When PbZr3C [Pm-3m] is calculated with r2SCAN+rVV10, the density is 8.55 g/cc, the E_hull (compound itself excluded from the hull) is 175 meV atom⁻¹, the atomization energy per atom is 6.28 eV atom⁻¹ and the DOS at E_F is 0.62 per eV per atom. We ran r2SCAN on InPr15I16O80 [C2] and found that its density is 5.57 g/cc and its E_hull (compound itself excluded from the hull) is 68 meV atom⁻¹. We ran r2SCAN on SrLi2Se2 [P-3m1] and found that its density is 3.71 g/cc, its E_hull (compound itself excluded from the hull) is 12 meV atom⁻¹ and its atomization energy per atom is 3.80 eV atom⁻¹. We ran r2SCAN on VHfAs [Pnma] and found that its density is 10.47 g/cc, its E_hull (compound itself excluded from the hull) is -86 meV atom⁻¹, its atomization energy per atom is 5.54 eV atom⁻¹ and its DOS at E_F is 0.39 per eV per atom. When TiSc4Zn3Ag8F28 [Pm] is calculated with r2SCAN, the density is 4.84 g/cc, the E_hull (compound itself excluded from the hull) is 86 meV atom⁻¹ and the atomization energy per atom is 4.40 eV atom⁻¹. We ran r2SCAN on MgTi3N4 [I4/mmm] and found that its density is 4.90 g/cc, its E_hull (compound itself excluded from the hull) is 1 meV atom⁻¹, its atomization energy per atom is 6.13 eV atom⁻¹ and its DOS at E_F is 0.31 per eV per atom. When AgZn2O4B [P1] is calculated with r2SCAN+rVV10, the density is 4.74 g/cc, the E_hull (compound itself excluded from the hull) is 83 meV atom⁻¹ and the atomization energy per atom is 4.66 eV atom⁻¹. We ran r2SCAN on SnCa2Se4 [Pnma] and found that its density is 4.00 g/cc, its E_hull (compound itself excluded from the hull) is 14 meV atom⁻¹ and its atomization energy per atom is 4.00 eV atom⁻¹. We ran r2SCAN on Sn3Pd [Cmce] and found that its density is 8.36 g/cc, its E_hull (compound itself excluded from the hull) is 50 meV atom⁻¹, its atomization energy per atom is 3.67 eV atom⁻¹ and its DOS at E_F is 0.38 per eV per atom. When NiScP [Pnma] is calculated with PBEsol, the density is 5.51 g/cc, the E_hull (compound itself excluded from the hull) is -110 meV atom⁻¹ and the DOS at E_F is 0.07 per eV per atom. We ran r2SCAN on Zn7RuO16 [R-3] and found that its density is 5.85 g/cc, its E_hull (compound itself excluded from the hull) is 296 meV atom⁻¹ and its atomization energy per atom is 3.41 eV atom⁻¹. When Ir7Co24Sc16Li [C2/m] is calculated with r2SCAN, the density is 8.39 g/cc, the E_hull (compound itself excluded from the hull) is 44 meV atom⁻¹, the atomization energy per atom is 5.22 eV atom⁻¹ and the DOS at E_F is 0.54 per eV per atom.